r2SCAN gives La2Pd4AlSn3 (P-4m2) an absorption of a small sphere in water (400 to 700 nm) of 26 μm²/μm³ and an absorption of a small sphere in water (700 to 1350 nm) of 7.4 μm²/μm³. r2SCAN predicts that Ni3Bi2 (Ibam, #72) has an absorption of a small sphere in water (400 to 700 nm) of 17 μm²/μm³ and an absorption of a small sphere in water (700 to 1350 nm) of 6.2 μm²/μm³. r2SCAN predicts that HfPtAl (P-62c, #190) has an absorption of a small sphere in water (400 to 700 nm) of 13 μm²/μm³ and an absorption of a small sphere in water (700 to 1350 nm) of 3.5 μm²/μm³. r2SCAN gives Pd9Ge2Bi (P4/mmm, #123) an absorption of a small sphere in water (400 to 700 nm) of 11 μm²/μm³ and an absorption of a small sphere in water (700 to 1350 nm) of 2.4 μm²/μm³.